Simulation summary

| crystal | symmetry | system | experimental value | method | remark | result |
|---|---|---|---|---|---|---|
| Nb6CrGa2 | P31m | cadmium-for-gallium substitution (CdGa), 1 out of 6 | - | r²SCAN | - | unit cell dimension a 7.333 Å; c lattice constant 3.292 Å; average distance from the dopant site to its 9 nearest neighbors 2.844 Å; relative change in mean atomic volume 1.268 % |
| FeCo2Ni | P4mm | - | - | PET-OMat-S (machine-learned potential) | - | bulk elastic modulus 165 GPa |
| MgYRh | P-62m | - | - | PET-OMAD-S (machine-learned potential) | - | second-order elastic constant C44 47.88 GPa; νH 0.313; speed of sound (longitudinal, polycrystalline) 4.676 km/s; polycrystalline transverse sound velocity 2.440 km/s; ΘD (elastic) 299.5 K |
| Ti2NbAl9 | C2/m | gallium-for-aluminum substitution (GaAl) (site 2 of 5), 1 out of 27 | - | PBEsol | - | electronic density of states near the Fermi level (within about 0.4 eV) 0.356 states/eV per atom |
| La3N2S | P-3m1 | - | - | PBEsol | - | lowest optical phonon frequency at Γ (imaginary shown as negative) 81.53 cm-1 |
| 2H-zinc selenide | - | molybdenum-for-zinc substitution (MoZn), 1 out of 18 | undoped ZnSe (wurtzite, P63mc): band gap 2.83 eV (300 K, direct) | HSE06 | doubtful: a missing or small moment may come from starting with too little spin, or none | theoretical largest spacing between adjacent energy levels near the Fermi level 1.433 eV; theoretical highest occupied to lowest unoccupied eigenvalue gap 0.990 eV; net spin magnetization integrated over the cell 0.000 Bohr magnetons; largest atomic spin magnetic moment 0.001 Bohr magnetons |
| AgCu4Al3(11-20) | P3m1 | 5.5 Å thick layer | - | PBEsol | - | vacuum work function 4.27 eV |
| Ca2SF2(11-20) | P-3m1 | 9.7 Å thick layer | - | HSE06 | - | IP 5.22 eV |